First-principles data

crystal & system & functional & remark & BE(Ta 4f7/2) relative to the Fermi edge with single-line experimental calibration [eV] \\
\hline
bare cubic TaN(100), distorted & surface Ta atom (bonded to 5 N, and to F of the adsorbate; 0.7 Å below the adsorbate-free surface's top heavy atom; one of 3 alike) beside reacted MoF6 (split into F5Mo (on N and Ta) and F (on Ta)), coverage 0.65 per nm² & RPBE ΔSCF on r2SCAN+rVV10 geometries & its lab check passed, but had no case like this; the thin slab distorts; the surface is metastable, as it has a lower form; the slab is probably too thin, so it may be 0.4 eV off; its calibration, in a metal, may not carry over; other products may be lower & 23.96 \\